Calculated properties

- Ir(CH2CCH2)(ads) on N-precovered Ir(111) with an N areal density of 5.8 × 10^14 cm⁻², 1.03 nm² cell: rev-vdW-DF2 net adsorbate charge (Bader partitioning of the electron density) 0.73 e, work-function difference between the surface with and without the adsorbate -1.06 eV, top harmonic vibrational frequency of the adsorbed species 3115 cm^-1
- COOH on Ru(10-15) with 1.2 dmpd nm⁻² preadsorbed, 1.69 nm² cell, dmpd: 2,4-dimethylpentadienyl: rev-vdW-DF2 net adsorbate charge (Bader partitioning of the electron density) -0.48 e, work-function difference between the surface with and without the adsorbate 0.19 eV, top harmonic vibrational frequency of the adsorbed species 3545 cm^-1